First-principles data

Zr3Al3C (space group Fd-3m) | r²SCAN | calculated E_gap 0.00 eV
cubic antiperovskite Ca3SbN | HSE06 | calculated E_gap 1.10 eV
LaBr2F (space group Pnma, No. 62) | HSE06 | calculated E_gap 4.86 eV
RbKMnCl4 (space group P21/m, No. 11) | r²SCAN+U+rVV10 | calculated E_gap 4.56 eV
Li3Cd3Sn (space group P63/m, No. 176) | r²SCAN | calculated E_gap 0.00 eV
Ag3ScCl6 (space group R-3, No. 148) | HSE06 | calculated E_gap 4.28 eV
ZnNiGeO4 (space group P4122) | HSE06 | calculated E_gap 3.71 eV
YNbO2(TeO3)2 (space group Cmce, No. 64) | HSE06 | calculated E_gap 4.01 eV
NaCu4S4 (space group P-3m1, No. 164) | r²SCAN | calculated E_gap 0.00 eV
Ba4Fe4O11 (space group Amm2, No. 38) | HSE06 | calculated E_gap 1.60 eV
BaSr15Nb8O24N8 (space group Cm, No. 8) | HSE06 | calculated E_gap 1.52 eV
In8Ga7Al16RuO48 (space group C2, No. 5) | r²SCAN | calculated E_gap 0.86 eV